Calculated properties

[DFT (r2SCAN)] Pd3Au2AgSn6 in C2/m, (100) surface, 19.8 Å film: specific surface energy = 0.94 J/m2
[HISS] carborundum (SiC) in Amm2, (0 1 0) slab, 6.3 Å thick film (remark: doubtful: it includes the strain energy of another functional's geometry): specific surface energy = 3.05 J/m2; vs observed: SiC (hexagonal, P63mc): mean surface energy = 3 J/m²
[DFT (LDA)] Au2Sn3(10-11) in R-3c, 11.7 Å thick film (remark: doubtful: it includes the strain energy of another functional's geometry): specific surface energy = 0.62 J/m2
[MACE-MPA-0 (machine-learned potential)] FeCo2Ga in Fm-3m, (110) surface, 4.0 Å film: specific surface energy = 1.96 J/m2
[PET-OMat-S (machine-learned potential)] SrAuAs(11-20) in P-6m2, 8.9 Å thick film: specific surface energy = 0.68 J/m2
[DFT (PBEsol)] PdNi2(10-10) in P-3m1, 6.7 Å thick film: specific surface energy = 2.08 J/m2
[hybrid DFT (HSE06)] VPd3(0001) in P63/mmc, 8.8 Å thick film (remark: doubtful: it includes the strain energy of another functional's geometry): specific surface energy = 1.20 J/m2
[DFT (r2SCAN)] Nb2Te3(0 1 0) in P21/m, 3.6 Å thick film: specific surface energy = 0.57 J/m2
[SevenNet-l3i5 (machine-learned potential)] LaAu2ZnAl2 in P-3m1, (11-20) surface, 8.8 Å film: specific surface energy = 0.82 J/m2
[hybrid DFT (HSE06)] In2AsSb(1 1 0) in I-42d, 8.9 Å thick film (remark: doubtful: it includes the strain energy of another functional's geometry): specific surface energy = 0.46 J/m2
[DFT (r2SCAN)] Cu2ZrF8(1 0 1) in I422, 14.1 Å thick film: specific surface energy = 0.52 J/m2
[hybrid DFT (HSE06)] Pd5Au4Bi(1 1 0) in P4/mmm, 9.5 Å thick film (remark: doubtful: it includes the strain energy of another functional's geometry): specific surface energy = 0.86 J/m2